Simulation summary

## reaction Ti(CH3)2Cp2* → Ti(CH2)(CH3)Cp2* + H* on Si-terminated C54-TiSi2(111) precovered with 2.8 (Cp) per nm², supercell area of 1.82 nm²
r²SCAN+rVV10//rev-vdW-DF2 results
remark: the same calculation in rev-vdW-DF2 missed its lab check on clean surfaces' barriers; the layer rearranges into a higher form than its reference, and a lower one may exist; any barrier to entering the layer is left out
energy of the transition state relative to the gas-phase reactant: 0.26 eV

## dissociation of adsorbed HCOOH into COOH* and H* on Ru(0001) bearing 1.3 1,5-cyclooctadiene per nm², 1.59 nm² cell, cod: 1,5-cyclooctadiene
optB88-vdW//rev-vdW-DF2 results
remark: the same calculation in rev-vdW-DF2 missed its lab check on clean surfaces' barriers; any barrier to entering the layer is left out
energy of the transition state relative to the gas-phase reactant: -0.36 eV

## the reaction N2H4* → 2 NH2* on Ir(111) precovered with 1.9 (EtCp) per nm², 1.61 nm² cell
r²SCAN+rVV10//rev-vdW-DF2 results
remark: the same calculation in rev-vdW-DF2 missed its lab check on clean surfaces' barriers; any barrier to entering the layer is left out
energy of the transition state relative to the gas-phase reactant: -1.06 eV

## the reaction N2H4* → 2 NH2* on Mo(110) precovered with 1.7 C6H6 per nm², 1.75 nm² cell
optB88-vdW//rev-vdW-DF2 results
remark: the same calculation in rev-vdW-DF2 missed its lab check on clean surfaces' barriers; any barrier to entering the layer is left out
energy of the transition state relative to the gas-phase reactant: -1.20 eV

## reaction Rh(acac)3* → Rh(acac)2* + acac* on Rh(211) predosed with 0.6 CH3 per nm², 1.78 nm² cell, acac: acetylacetonate
RPBE//rev-vdW-DF2 results
remark: any barrier to entering the layer is left out; DFT didn't follow the whole path
energy of the transition state relative to the gas-phase reactant: 1.61 eV

## the reaction SiH3Cl* → SiH3* + Cl* on Si-terminated NbSi2(10-12) precovered with 3.9 N(CH3)2 per nm², 1.53 nm² cell
r²SCAN+rVV10//rev-vdW-DF2 results
remark: the same calculation in rev-vdW-DF2 missed its lab check on clean surfaces' barriers; the layer rearranges into a higher form than its reference, and a lower one may exist; any barrier to entering the layer is left out; only an estimate, as no saddle converged
energy of the transition state relative to the gas-phase reactant: -0.17 eV

## the reaction Al(C2H5)2(hfac)* → Al(C2H5)2* + hfac* on Al/Cu-terminated θ-CuAl2(101), hfac: hexafluoroacetylacetonate
RPBE//rev-vdW-DF2 results
remark: the path may rise further; only an estimate, as no saddle converged
energy of the transition state relative to the gas-phase reactant: 1.39 eV

## Cl transfer to the surface (MoO2Cl2* → MoO2Cl* + Cl*) on the Si-terminated Mo3Si(110) slab with a preadsorbed H layer of 14.8 atoms nm⁻², supercell area of 1.35 nm²
RPBE//rev-vdW-DF2 results
remark: the layer rearranges into a higher form than its reference, and a lower one may exist
energy of the transition state relative to the gas-phase reactant: -0.16 eV
energy of the transition state less that on the clean surface, both relative to the gas: 0.82 eV

## cleavage of AlCl3* into AlCl2* and Cl* on the (110) face of Al/Ni-terminated NiAl predosed with 3.0 Me-amd per square nanometre, 1.64 nm² cell, Me-amd: N,N'-dimethylacetamidinate
RPBE//rev-vdW-DF2 results
remark: any barrier to entering the layer is left out
energy of the transition state relative to the gas-phase reactant: 2.23 eV

## the reaction Al(CH3)2Cl* → Al(CH3)2* + Cl* on Al-terminated Al3Ta(110) precovered with 8.6 CH3O per nm², 1.4 nm² cell
optB88-vdW//rev-vdW-DF2 results
remark: the same calculation in rev-vdW-DF2 missed its lab check on clean surfaces' barriers; the layer has a lower arrangement that the search missed; the saddle has no imaginary mode on a rigid slab; the surface itself rearranges; the layer rearranges into a higher form than its reference, and a lower one may exist
energy of the transition state relative to the gas-phase reactant: 1.36 eV

## cleavage of SiH2Cl2* into SiH2Cl* and Cl* on the (100) face of Co/Si-terminated CoSi predosed with 3.2 Me-amd per square nanometre, 1.56 nm² cell, Me-amd: N,N'-dimethylacetamidinate
r²SCAN+rVV10//rev-vdW-DF2 results
remark: the same calculation in rev-vdW-DF2 missed its lab check on clean surfaces' barriers; the layer has a lower arrangement that the search missed; any barrier to entering the layer is left out; the slab's lower magnetic state isn't used
energy of the transition state relative to the gas-phase reactant: -0.27 eV

## Si3H8* dissociation to SiH3SiHSiH3* + H* on the (10-12) face of Si-terminated TaSi2 carrying 7.9 CH3 per nm², supercell area of 1.53 nm²
rev-vdW-DF2 results
remark: this method missed its lab check on clean surfaces' barriers; the layer has a lower arrangement that the search missed; the saddle has no imaginary mode on a rigid slab; the surface itself rearranges; counts from the reactant's rearranged layer; the top may be too high, as its layer is in a higher form than the reactant's; any barrier to entering the layer is left out; the saddle is mainly another motion than the bond's breaking; further bonds break past the saddle
energy of the transition state relative to the gas-phase reactant: 1.20 eV